Crystal & System & Method & Remark & Result \\
\hline
AlCl on hydroxylated α-cristobalite SiO$_{2}$(101) with 4.9 Q3 silanols per nm² & undissociated, 0.61 molecules/nm² & r2SCAN+rVV10 & at best metastable, as a reacted form is lower in r2SCAN+rVV10 & net charge of the adsorbed species by Bader partitioning 0.16 e; E$_{vac}$(after adsorption) − E$_{vac}$(before adsorption) 0.37 eV \\
amorphous InGaZnO$_{4}$ with a low mass density of 5.24 g cm⁻³ & O atom (bonded to 1 In, 1 Ga and 1 Zn; 3.58 Å from the defect) at an O vacancy (charge 0; the missing O was bonded to 1 Ga and 2 Zn; nearest metals Ga at 1.4 Å, Zn at 1.6 Å, Zn at 2.4 Å, Zn at 3.2 Å and In at 3.5 Å) & HSE06 on r2SCAN geometries & such values missed their lab check; a learned potential made the glass & NQCC C_Q for ¹⁷O 5.55 MHz \\